First-principles data

the gas-phase reaction GaH2(OiPr) → GaH2(OH) + propene by CCSD(T)//PBE0-D3(BJ) (remark: not checked against measurements) → enthalpy change of the reaction at 298 K 56.5 kJ mol⁻¹
Ir (Fm-3m), in shear on (001) along [110], other stresses relaxed by r2SCAN (remark: this method missed its lab check; in r2SCAN an instability sets in before the peak) → ideal shear strength τ_max (first peak of true stress vs. strain) 33.0 GPa, τ_ideal/G 0.119
gas-phase dissociation InMe2(SH) → InMe(SH) + CH3 by ωB97M-V//ωB97X-D3(BJ) (remark: not checked against measurements) → dissociation energy at 0 K 2.71 eV
the gas-phase ligand exchange Al(CH3)2Cl + SiH3N(CH3)2 → Al(N(CH3)2)(CH3)Cl + SiH3CH3 by ωB97X-D3(BJ) → change in entropy from reactants to products at 298 K and 1 bar -25.4 J/(mol K), ΔZPE of reaction 3.2 kJ mol⁻¹
the reaction CCHCCHCHO* + O* → CCHCCHCO* + OH* on Ru(0001) by harmonic transition-state theory on RPBE//rev-vdW-DF2 → log₁₀(k1/s⁻¹), forward step, per site with θ = 1 for each adsorbed reactant, T = 200 °C -3.0, log₁₀(k1/s⁻¹), forward step, per site with θ = 1 for each adsorbed reactant, T = 300 °C -0.2, log₁₀(k1/s⁻¹), forward step, per site with θ = 1 for each adsorbed reactant, T = 400 °C 1.8, 300 °C reverse rate constant per site at unit coverages, log10(k/s⁻¹) 2.5
polar orthorhombic (Pca21) ZrO2 with Sc on 6.25% of the cation sites and compensating vacancies on 1.56% of the O sites, (111) film at -2% biaxial strain, one quasi-random Zr30Sc2O63 cell, uniform polarization reversal through the tetragonal structure by r²SCAN+rVV10 → transition-state cell volume normalized per cation site 33.35 Å³, calculated Eg (at the transition state) 4.15 eV
the aqueous cleavage of the Ge-Ge bond of GeHF2-GeH3 (a cluster model of germanium) by HF, 3 further explicit waters, etchant at 1 mol/L, associative path by PBE0-D3(BJ)/SMD//B3LYP-D4 (remark: this method missed its lab check; the vibrations don't confirm a saddle; ωB97M-V's barriers for Ge and SiGe are far above those from measured etch rates) → Gibbs free energy of activation ΔG‡ at 25 °C for the greatest climb from the reactants or any previously reached minimum 162.0 kJ mol⁻¹, common logarithm of the transition-state theory (TST) rate per bond per second in 1 molar etchant at 25 °C -15.6
Sr3Ti2O7 member of the Ruddlesden-Popper homologous series, (001) film at +2% biaxial strain, space group Cmc21 by PBEsol (remark: not checked against measurements; functionals give different space groups) → frequency of the lowest optical mode at Γ in the 24-atom cell without LO-TO splitting 61 1/cm, max. optical phonon freq. at Γ (24-atom cell, no NAC) 781 1/cm